formula, space group, case, method, remark, result
splitting of CH₃* into CH₂* and H* on the (111) face of iridium already carrying 7.8 CH₃ per square nanometer, -, supercell area of 1.03 nm², RPBE//rev-vdW-DF2, "the layer rearranges into a higher form than its reference, and a lower one may exist; an adsorbed state may be short-lived", "E_a,rev (from separately adsorbed products) 0.22 eV"
"slab model of the tetragonal HfO₂ (100) surface (P42/nmc, free-standing, 8 cation layers)", -, "top and bottom surfaces each with 3 O swapped for as many NH per 37 Å², Miller indices of the 3.6 × 3.6 × 5.2 Å cell", r2SCAN on r2SCAN+rVV10 geometries, not checked against measurements; it may have no barrier to the lower form; sensitive to the arrangement of H; only metastable, absolute difference in E_vac between the top and bottom surfaces 0.00 eV
amorphous SiO₂ with a surface OH concentration of 4.1 per nm², -, "reaction O-H* + O-SiCl3* → (O)2SiCl2* + HCl (later ligand exchange; following O-H* + SiCl4 → O-SiCl3* + HCl; the grafted Si is bonded to one O of the surface), 1.45 nm² supercell", r2SCAN+rVV10, not checked against measurements; one patch of a glass that a learned potential made, energy of reaction to the separated products 0.36 eV; surface reaction energy excluding product desorption 0.12 eV; desorption energy of the gas-phase product 0.25 eV
amorphous InGaZnO4 (cooled at 270 K/ps), -, O atom (of those within 4 Å) whose 1s level changes most at an O vacancy (charge +2), HSE06 on r2SCAN geometries, such values missed their lab check; a learned potential made the glass; some sites aren't minima in HSE06; some sites include a lasting rearrangement of the glass, "mean absolute ¹⁷O NQCC (C_Q) of 32 oxygen sites 4.25 MHz; ¹⁷O C_Q magnitude (min of 32 sites) 0.97 MHz; ¹⁷O C_Q magnitude (max of 32 sites) 7.35 MHz; 1σ variation over 32 sites in the unsigned ¹⁷O NMR quadrupolar coupling C_Q 1.82 MHz; absolute value of C_Q(¹⁷O), averaged over the 4 sites with 2 In + 1 Ga coordination 6.18 MHz; absolute value of C_Q(¹⁷O), averaged over the 3 sites with 2 In + 2 Zn coordination 2.44 MHz"
a free-standing (100) film of 4 cation layers cut from polar orthorhombic (Pca21) Hf0.5Zr0.5O2, -, "polar axis c, Hf and Zr in alternate planes, with 2 H2O taken up on each face per 26 Å² cell", r2SCAN+rVV10, not checked against measurements, "mean cation–O bond length for 2-coordinate O on the negatively polarized surface 2.01 Å; avg. O Bader charge (bound to 2 cations, negative polar face) -1.26 e; mean cation–O bond length for 3-coordinate O on the negatively polarized surface 2.13 Å; avg. O Bader charge (bound to 3 cations, negative polar face) -1.34 e; average M–(μ_2-OH) bond length at the P− surface 2.20 Å; Bader charge averaged over OH species bonded to 2 cations at the surface with negative bound charge -0.70 e"
the reaction SiF3N(CH3)2* → SiF2N(CH3)2* + F* on Si-terminated C49-TiSi2(021) (axes a < c < b), -, -, harmonic transition-state theory on r2SCAN+rVV10//rev-vdW-DF2, the same calculation in rev-vdW-DF2 missed its lab check on barriers; DFT didn't follow the whole path, "lg(k_fwd/s⁻¹) at 200 °C 5.6; lg(k_fwd/s⁻¹) at 300 °C 6.5; lg(k_fwd/s⁻¹) at 400 °C 7.2; lg(k_rev/s⁻¹) at 300 °C, site-normalised, unit coverages 4.6; log10 of the reactive uptake coefficient per gas-surface collision at T = 300 °C -6.1"
Mn_5 on single-layer WS₂, -, most favorable lying-down configuration, r2SCAN+rVV10, the flat form isn't level, "min. d(Mn–Mn), intracluster 2.62 Å; distance to the nearest surface S atom 2.33 Å; net Bader charge of the cluster 1.85 e; Σm_Hirshfeld over the cluster atoms (spin only) 5.9 μ_B; metal–support adhesion energy of the whole cluster, with the free cluster held in its adsorbed shape (positive if bound) 3.10 eV"
pair of neutral Na and Co atoms in vacuum, -, "lowest electronic state found, relative to the separated-atom limit", scalar-relativistic Hartree-Fock, not checked against measurements, V(r = 0.15 Å) 10121.2 eV; V(r = 0.2 Å) 5755.7 eV; V(r = 0.25 Å) 3628.3 eV; V(r = 0.3 Å) 2454.2 eV; V(r = 0.35 Å) 1652.4 eV; V(r = 0.4 Å) 1135.6 eV
single N atom on β-phase Si₃N₄(0001) with surface densities of 6.0 nm⁻² NH₂ and 6.0 nm⁻² NH, -, adsorbate loading of 0.67 per nm², HSE06-D3//r2SCAN+rVV10, "not checked against measurements; at best metastable, as a reacted form is lower in r2SCAN+rVV10; a bond of the surface opens", E_ad (negative values indicate attraction to the surface) -1.40 eV; adsorption energy relative to ½ N₂ 3.50 eV
the aqueous cleavage of the B-O bond of B(OH)2-OB(OH)2 (a cluster model of B2O3) by F⁻, -, "3 further explicit waters, etchant at 1 mol/L, associative path", DLPNO-CCSD(T)/CBS//B3LYP-D4 plus ωB97M-V/SMD solvation, this method missed its lab check; the change with temperature is unreliable, "log₁₀(k_TST/s⁻¹) per bond (80 °C, [etchant] = 1 M) 0.9"
"Ru (0001), bare", -, "reaction Hf(NMe2)4 → Hf(NMe2)3* + NMe2* (Hf(NMe2)4 = tetrakis(dimethylamido)hafnium) at a full inhibitor layer of ethanol (bound by EtOH → C2H5O* + ½ H2; 5.7 per nm²), less one molecule per cell,, supercell area 1.57 nm², p_gas = 10 Pa", transition-state theory on r2SCAN+rVV10, "not checked against measurements; an unconfirmed saddle; the inhibitors move aside, over an unknown barrier; with estimated vibrations", "log10 A (s⁻¹), reaction from the adsorbed state, 250 °C 8.6; decadic logarithm of the rate coefficient in s⁻¹ for reaction out of the adsorbed state at 250 °C -0.3"
3C-SiC, F-43m, "Ni on Si's site, net spin 1 μB at charge +1 and 2 μB at charge 0", DD-r2SCAN, such values missed their lab check, "photon energy of vertical emission on electron capture at charge +1, if radiative 1.69 eV; vertical photoionisation energy for electron release from charge state 0 2.25 eV; vertical photoluminescence energy for hole capture at charge 0 0.35 eV; vertical excitation energy from the VBM to the defect level, initial charge state +1 0.91 eV"